{"formula": "K₄Ti₃S₁₄ (111̄)", "sg": "C2/c", "case": "K termination above S, from the bulk band edges", "xc": "HSE06", "ionization energy [eV]": 4.9}
{"formula": "SrCaVF₆ (101̄2)", "sg": "P3̄1c", "case": "2 F termination above F, from the bulk band edges", "xc": "HSE06", "electron affinity [eV]": 1.1}
{"formula": "Na₂LuMoO₄(PO₄)", "sg": "Ibca", "case": "substitutional Mg impurity at the Na site", "xc": "HSE06", "remark": "further charges may be stable", "transition level above valence band (+1/0) [eV]": 4.42, "transition level below conduction band (+1/0) [eV]": 1.29}
{"formula": "Sr₄Bi₂O₉", "sg": "P2₁/c", "case": "interstitial H atom, atomic chemical potentials pinned by the products of host decomposition", "xc": "r²SCAN with HSE06 band edges", "remark": "further charges may be stable", "formation energy with Fermi level at valence band top (charge -1) [eV]": 2.57}
{"formula": "Zr₃Al₄C₆", "sg": "R3̄m", "xc": "r2SCAN", "nearest neighbours (Al–C) [Å]": 1.94, "nearest neighbours (Zr–C) [Å]": 2.35}
{"formula": "chalcopyrite-type CuPN₂ (102)", "case": "N termination above Cu₂P₂N₂, from the bulk band edges", "xc": "r2SCAN", "electron affinity [eV]": 3.4}
{"formula": "orthorhombic trilithium hexafluoroaluminate", "case": "substitutional Mg impurity at the Al site, growth conditions giving the lowest defect formation energy", "xc": "r²SCAN with HSE06 band edges", "remark": "further charges may be stable", "formation energy with Fermi level at valence band top (charge 0) [eV]": 0.65, "formation energy with Fermi level at valence band top (charge -1) [eV]": 3.97}
{"formula": "Sr₅Ti₂N₆", "sg": "C2/c", "case": "N-site vacancy, at (0.06, 0.48, 0.38), Wyckoff 8f", "xc": "r²SCAN with HSE06 band edges", "emission width at 300 K (electron capture at charge +2) [eV]": 0.40}
{"formula": "CuSiF6·4H2O", "sg": "P21/c", "case": "(001) surface, ending in FH2 over FO", "xc": "r²SCAN+rVV10", "moment within spheres of topmost atoms (Cu) [μB]": 0.74}
{"formula": "Rb₃Cr(OH)₆ (112̄0)", "sg": "R3̄c", "case": "2 Rb termination above 2 O", "xc": "r²SCAN+U", "surface energy [J/m2]": 0.3}
{"formula": "NaAlF4", "sg": "Cmcm", "case": "(100) surface, ending in NaAlF4 over NaAlF4", "xc": "r2SCAN", "surface energy [J/m2]": 0.8}
{"formula": "β-elemental tin", "case": "W at infinite dilution", "xc": "r2SCAN", "remark": "it replaces Sn", "heat of solution from its element [eV]": 3.00, "change of volume [Å³ per solute atom]": -8.5, "solute moment [μB]": 0.9, "strongest binding with a neighbouring vacancy [eV]": -0.06}
{"formula": "La₄P₂Te", "sg": "R3̄m", "xc": "r²SCAN+rVV10", "layer thickness between outermost nuclei [Å]": 10.78, "layer strain when freed [%]": -0.7, "layer spacing in the crystal [Å]": 14.10, "shortest contact between layers [Å]": 4.10}
{"formula": "BaIrP", "sg": "P213", "case": "(100) surface, ending in P over Ba", "xc": "r2SCAN", "outer atoms move out from slab middle (P) [Å]": -0.13}
{"formula": "ZrTi₃N₄", "sg": "Pm3̄m", "case": "Rh at infinite dilution", "xc": "r2SCAN", "remark": "it replaces N; with a chemical potential of -2.92 eV for the replaced atom", "heat of solution from its element [eV]": 1.84}
{"formula": "BaCa₅Te₆", "sg": "C2/m", "case": "interstitial H atom", "xc": "HSE06", "transition level above valence band (+1/-1) [eV]": 1.14, "transition level below conduction band (+1/-1) [eV]": 1.12}